Al4GeO8 (C2/m, monoclinic) was studied in a fit to the RPA's screening (on r2SCAN's bands), where its inverse screening radius equals 1.46 Å⁻¹. Within a fit to the RPA's screening (on r2SCAN's bands), Mo2Te3Se (P6_3/mmc, hexagonal) is found to have an inverse screening radius of 1.30 Å⁻¹. Within a fit to the RPA's screening (on r2SCAN's bands), CaCO3 (P-1, triclinic) is found to have an inverse screening radius of 1.46 Å⁻¹. Within a fit to the RPA's screening (on r2SCAN's bands), RbAlSiO4 (Pna21) is found to have an inverse screening radius of 1.36 Å⁻¹. Ba8SnGe7O24 (P1, triclinic) was studied in a fit to the RPA's screening (on r2SCAN's bands), where its inverse screening radius equals 1.32 Å⁻¹. Within a fit to the RPA's screening (on r2SCAN's bands), chalcopyrite AgGaSe2 is found to have an inverse screening radius of 1.21 Å⁻¹. RbZr2Sb3O12 (R-3c, rhombohedral) was studied in a fit to the RPA's screening (on r2SCAN's bands), where its inverse screening radius equals 1.23 Å⁻¹. Cs2HfF6 (P-3m1, trigonal) was studied in a fit to the RPA's screening (on r2SCAN's bands), where its inverse screening radius equals 1.37 Å⁻¹. K2Ca2Si2O7 (P6_3/mcm, hexagonal) was studied in a fit to the RPA's screening (on r2SCAN's bands), where its inverse screening radius equals 1.36 Å⁻¹. La3GaO6 (Cmc2_1, orthorhombic) was studied in a fit to the RPA's screening (on r2SCAN's bands), where its inverse screening radius equals 1.39 Å⁻¹. Within a fit to the RPA's screening (on r2SCAN's bands), AgCd2InSe4 (I-42m, tetragonal) is found to have an inverse screening radius of 1.17 Å⁻¹. ilmenite-type MgSnO3 (R-3, rhombohedral) was studied in a fit to the RPA's screening (on r2SCAN's bands), where its inverse screening radius equals 1.44 Å⁻¹. Mg2Al2Se5 (P-3m1, trigonal) was studied in a fit to the RPA's screening (on r2SCAN's bands), where its inverse screening radius equals 1.20 Å⁻¹. YBiTe3 (R3m, rhombohedral) was studied in a fit to the RPA's screening (on r2SCAN's bands), where its inverse screening radius equals 1.16 Å⁻¹. MgZn4S5 (I-4) was studied in a fit to the RPA's screening (on r2SCAN's bands), where its inverse screening radius equals 1.27 Å⁻¹. Ba2Y2O5 (C2/m, monoclinic) was studied in a fit to the RPA's screening (on r2SCAN's bands), where its inverse screening radius equals 1.36 Å⁻¹.